PBE0-D3(BJ) on r²SCAN+rVV10 geometries predicts that one triplet O2 molecule in a-SiOCN (11 at.% H, Si40O40N18C10H14 supercell) (at one cell's bottleneck, in a ring of 11 Si, 1 C, 3 N and 7 O atoms, centred 2.2 Å from the nearest atom of the undisturbed glass, closest contact O to H 2.36 Å) (remark: not checked against measurements; the glass is a bond-switching model; the search can miss sites where the gas takes an electron or reacts) has an overall permeation barrier along the optimal minimum-energy path (MEP) through the glass, referenced to the isolated gas species of 0.11 eV and a diffusion activation energy E_D (maximum along the most favourable pathway through the glass, measured from the most stable site) of 0.34 eV.
r²SCAN on r²SCAN+rVV10 geometries gives a C atom (in C3H7Cl2Si; bonded to 2 H and 2 C) of the adsorbed product of the step O-H* + Si(nPr)Cl3 → O-Si(nPr)Cl2* + HCl on amorphous SiO2 with 4.1 OH groups/nm² (adsorbed at an areal density of 0.69/nm²) (remark: one small patch, and a learned potential made the glass; the surface is metastable, as it has a lower form; the product may have lower forms) a ground-state QTAIM charge of C of 0.12 e, an atoms-in-molecules (AIM) charge on C with the core vacancy present and its charge counted of -1.06 e and a Bader electrons gained by the adsorbate upon core-hole creation (overestimates the charge transfer) of 0.05.